Formula, Space group, System, Method, Remark, Surface energy σ [J/m²]
RhPt3, R-3m, "(11-20) surface, 8.2 Å film", vdW-DF-cx, doubtful: it includes the strain energy of another functional's geometry, 2.8
CuAgCo2(100), I4/mmm, 3.6 Å thick, optB86b-vdW+SOC, doubtful: it includes the strain energy of another functional's geometry, 1.7
Cu2MgSiS4(100), I-42m, 10.8 Å thick, DFT-r2SCAN, -, 1.1
SnRh(11-20), P6_3/mmc, 7.8 Å thick, PET-OMAD-S (machine-learned potential), -, 1.4
SrTeO4(010), P2/c, 6.0 Å thick, DFT-PBEsol, -, 0.4
Pt2MgSi2(100), C2/m, 9.9 Å thick, DFT-HSE06, doubtful: it includes the strain energy of another functional's geometry, 1.4
CaFeO2Cl, C2/m, "(100) surface, 18.7 Å film", DFT-PBEsol, not the ground state, 0.5
GaIn4As4Sb(010), Cm, 4.3 Å thick, r2SCAN+D3(BJ)-ATM, -, 0.5
GaCuMn(11-20), P-6m2, 10.2 Å thick, PET-OMat-S (machine-learned potential), -, 1.4
Cu2Ti(010), Cmcm, 4.5 Å thick, DFT-HSE06, doubtful: it includes the strain energy of another functional's geometry, 1.8
InIrY2(110), P4/mmm, 4.9 Å thick, r2SCAN+SOC, doubtful: it includes the strain energy of another functional's geometry, 1.0
B1 ScSe(110), -, 21.0 Å thick, r2SCAN+D3(BJ), -, 1.1
BaLiP(11-20), P6_3/mmc, 4.5 Å thick, DFT-PBEsol, -, 0.6
BiF2Cl(001), Cmcm, 3.6 Å thick, PET-MAD-S 1.6 (machine-learned potential), -, 0.3
Cu3Sr(11-20), P6_3/mmc, 10.4 Å thick, HISS, doubtful: it includes the strain energy of another functional's geometry, 0.9
SnZr2(101), I4/mmm, 13.8 Å thick, DFT-PBEsol, -, 1.9
ZnSc3N(10-10), R-3c, 7.1 Å thick, BEEF-vdW, doubtful: it includes the strain energy of another functional's geometry, 1.7
Ga2Rh2Y(100), P4/nmm, 4.2 Å thick, DFT (LDA), doubtful: it includes the strain energy of another functional's geometry, 1.6
ScInAlN3, C2/c, "(010) surface, 9.3 Å film", PET-OMat-S (machine-learned potential), -, 1.9
HgCu2GeSTe3(010), Cm, 4.2 Å thick, DFT-r2SCAN, -, 0.3
TaO2(010), P2_1/c, 7.2 Å thick, DFT-r2SCAN, -, 1.3
Na3LiWO5, P-1, "(010) surface, 11.4 Å film", N12-SX, doubtful: it includes the strain energy of another functional's geometry, 0.8
SnAu2BaS4(010), I222, 11.5 Å thick, SevenNet-l3i5 (machine-learned potential), -, 0.0
ZnCdMgS3(10-10), P6_3mc, 10.3 Å thick, DFT (LDA), doubtful: it includes the strain energy of another functional's geometry, 0.9